Simulation summary

AlP (F-43m) with C on 6.25% of the P sites (1.5×10²¹ cm⁻³), periodic array of neutral dopants, at the undoped r2SCAN lattice, no spin-orbit coupling / TASK on r2SCAN geometries (remark: not checked against measurements) / relative band velocity at E$_F$ (doped/undoped, with the dopant-array band-folding correction) 0.98 / spectral weight of the band crossing E$_F$ after unfolding 96 % / projection of the band onto C atoms at the Fermi surface 3.2 % / Fermi-surface band character from the original atom on the dopant site, before substitution 5.3 %
heavily C-doped GaAlAs$_2$ (P-4m2) with 6.25% substitution on the Al sublattice (6.8×10²⁰ cm⁻³), neutral dopants arranged periodically in an ordered alloy, fixed undoped r2SCAN cell, without spin-orbit interaction / LAK on r2SCAN geometries (remark: not checked against measurements) / folding-corrected conduction band slope dE/dk relative to the undoped band's, at the energy one electron per dopant would fill up to 0.88 / unfolded conduction band (CB) weight at the Fermi level for an electron density equal to the dopant density 79 % / carbon admixture in the conduction band at the level reached if each dopant gave one electron 5.6 % / projected weight of the undoped conduction band on the atom to be replaced, at the level one electron per dopant would reach 1.0 %
substitutionally Hf-doped Zn$_2$SnO$_4$ (P$_{4122}$) (25% of Sn sites, 3.1×10²¹ cm⁻³), neutral dopants in a periodic supercell, undoped r2SCAN lattice parameters, without SOC / TASK on r2SCAN geometries (remark: not checked against measurements) / folding-corrected conduction band slope dE/dk relative to the undoped band's, at the energy one electron per dopant would fill up to 1.03 / unfolded conduction band (CB) weight at the Fermi level for an electron density equal to the dopant density 89 % / hafnium admixture in the conduction band at the level reached if each dopant gave one electron 1.8 % / projected weight of the undoped conduction band on the atom to be replaced, at the level one electron per dopant would reach 6.4 %
HfS$_2$ in space group P-3m1 doped to 6.2×10²⁰ cm⁻³ with V on the Hf sublattice (4.17% of sites), non-SOC calculation, bulk layered phase, ordered array of charge-neutral dopants, undoped lattice constants from r2SCAN+rVV10 / TASK on r2SCAN+rVV10 geometries (remark: not checked against measurements) / folding-corrected conduction band slope dE/dk relative to the undoped band's, at the energy one electron per dopant would fill up to 0.93 / unfolded conduction band (CB) weight at the Fermi level for an electron density equal to the dopant density 73 % / vanadium admixture in the conduction band at the level reached if each dopant gave one electron 14 % / projected weight of the undoped conduction band on the atom to be replaced, at the level one electron per dopant would reach 3.4 %
rutile GeO$_2$:Zr (P42/mnm) with Zr_Ge on 6.25% of Ge sites, 2.2×10²¹ cm⁻³, neutral dopants in a periodic supercell, undoped r2SCAN lattice parameters, without SOC / r2SCAN (remark: not checked against measurements) / folding-corrected conduction band slope dE/dk relative to the undoped band's, at the energy one electron per dopant would fill up to 0.88 / unfolded conduction band (CB) weight at the Fermi level for an electron density equal to the dopant density 76 % / zirconium admixture in the conduction band at the level reached if each dopant gave one electron 8.3 % / projected weight of the undoped conduction band on the atom to be replaced, at the level one electron per dopant would reach 3.3 %
C-doped GaP (F-43m, 6.25% of P sites substituted, 1.5×10²¹ cm⁻³), neutral dopants in a periodic supercell, undoped r2SCAN lattice parameters, without SOC / HSE06 on r2SCAN geometries (remark: not checked against measurements) / relative band velocity at E$_F$ (doped/undoped, with the dopant-array band-folding correction) 0.98 / spectral weight of the band crossing E$_F$ after unfolding 98 % / projection of the band onto C atoms at the Fermi surface 3.6 % / Fermi-surface band character from the original atom on the dopant site, before substitution 4.5 %
In$_2$O$_3$ in the Ia-3 structure with 3.12% substitution of In by Bi (9.5×10²⁰ cm⁻³), neutral impurity under periodic boundary conditions, site surrounded by 6 O, site-symmetry group -3, cell held at the undoped r2SCAN lattice, without spin-orbit coupling / LAK on r2SCAN geometries (remark: not checked against measurements; another form is close in energy, and other methods may prefer it) / folding-corrected conduction band slope dE/dk relative to the undoped band's, at the energy one electron per dopant would fill up to 0.95 / unfolded conduction band (CB) weight at the Fermi level for an electron density equal to the dopant density 83 % / bismuth admixture in the conduction band at the level reached if each dopant gave one electron 2.1 % / projected weight of the undoped conduction band on the atom to be replaced, at the level one electron per dopant would reach 1.8 %
heavily Zn-doped Si$_3$Ge (P-4m2) with 6.25% substitution on the Ge sublattice (7.5×10²⁰ cm⁻³), neutral dopants arranged periodically in an ordered alloy, fixed undoped r2SCAN cell, without spin-orbit interaction / LAK on r2SCAN geometries (remark: not checked against measurements; the band is ill-defined at some k-points; the mass is rough, as the band is strongly mixed) / relative band velocity at E$_F$ (doped/undoped, with the dopant-array band-folding correction) 0.91